Computed values

gaseous SiF(NMe2), name: (dimethylamido)fluorosilicon | binary-encounter-Bethe (BEB) theory on G0W0 levels//ωB97X-D3(BJ) (remark: not checked against measurements) | k_ion (Maxwellian electrons, kBT = 2 eV) 3.5e-16 m³/s | k_ion (Maxwellian electrons, kBT = 3 eV) 2.6e-15 m³/s | k_ion (Maxwellian electrons, kBT = 5 eV) 1.6e-14 m³/s | k_ion (Maxwellian electrons, kBT = 10 eV) 8.4e-14 m³/s
bare Re(0001), ordered monolayer of the phosphonic acid C12H27O3P (R-PO(OH)2 → RPO3H* + ½ H2, R = dodecyl), 5.08 molecules per nm², 1 per cell | BEEF-vdW on rev-vdW-DF2 geometries (remark: this kind of calculation missed its lab check; such changes were mostly too negative) | work function change upon coating -2.58 eV
a single F adatom on Mo(211) | r2SCAN+rVV10 (remark: the slab's magnetism may be an artefact) | distance to the closest Mo atom at the energetically most favorable site 2.09 Å | adatom height at the lowest-energy site, relative to the outermost atom of the clean surface 1.64 Å | q_Bader at the most stable adsorption site -0.73 e | Hirshfeld spin moment (absolute value) of the adsorbed atom at its global-minimum adsorption site 0.00 μB
gaseous SnF(OH), name: fluoro(hydroxo)tin | G0W0@ωB97X-D3(BJ)//ωB97X-D3(BJ) (remark: not checked against measurements) | EB of occupied level 2 (numbered from the HOMO, degenerate levels grouped) 11.7 eV | EB of occupied level 3 (numbered from the HOMO, degenerate levels grouped) 12.6 eV | EB of occupied level 4 (numbered from the HOMO, degenerate levels grouped) 13.9 eV | EB of occupied level 5 (numbered from the HOMO, degenerate levels grouped) 15.5 eV | EB of occupied level 6 (numbered from the HOMO, degenerate levels grouped) 17.3 eV | EB of occupied level 7 (numbered from the HOMO, degenerate levels grouped) 30.2 eV
an extra Zr atom in amorphous Ru70Ta30, relaxed from the largest voids, mean over sites | r²SCAN (remark: a learned potential made the glass) | net atomic charge of Zr from Bader analysis, saddle point of the easiest hop 1.43 e | V_Bader(Zr) at the lowest-barrier saddle point 13.2 Å³ | Zr magmom at the transition state of the easiest hop 0 μB | closest-atom distance from Zr at the transition state of the lowest-barrier diffusion hop 2.54 Å
GaP, Sn(P), charge 0, spin 1/2, about C1 symmetry, nucleus: Ga with 3 P at 2.35 to 2.36 Å and 1 Sn at 2.52 Å, 2.52 Å from the atom with the most spin | r2SCAN on HSE06 geometries (remark: the isotropic part lacks core polarization; in a test radical the isotropic part was over 25% off the all-electron value) | Fermi contact term for ⁶⁹Ga -38.5 MHz | ⁶⁹Ga anisotropic hyperfine parameter b (A∥ = a + 2b) -0.83 MHz
TaSi2 [P6222], Sn on Si's site, rich limits set by the pure elements or spontaneous vacancies, ignoring other compounds | RPBE on r2SCAN geometries (remark: not checked against measurements) | dissolution energy of Sn from bulk Sn (Ta-rich) 1.10 eV | dissolution energy of Sn from bulk Sn (Si-rich) 1.77 eV
NH2/NH-terminated β-Si3N4(10-10) (4.5 NH2/nm², 4.5 NH/nm²), etch step (*N)3Si(NH2) + HCl(g) → (*N)2SiCl(NH2) + *NH (HCl breaking the Si-N back bond), simulation box with 1.32 nm² in-plane area | transition-state theory on HSE06-D3(BJ)//r2SCAN+rVV10 with a CCSD(T) cluster correction (remark: r2SCAN+rVV10 missed its lab check on barriers; a higher saddle may lie on the way; a proton is already shared or passed in the adsorbed state; the saddle covers only a later part of the step) | base-10 logarithm of the first-order rate constant in s⁻¹ for reaction of the adsorbed reactant at 25 °C -26.8 | base-10 logarithm of the first-order rate constant in s⁻¹ for reaction of the adsorbed reactant at 250 °C -9.9 | base-10 logarithm of the first-order rate constant in s⁻¹ for reaction of the adsorbed reactant at 600 °C -0.9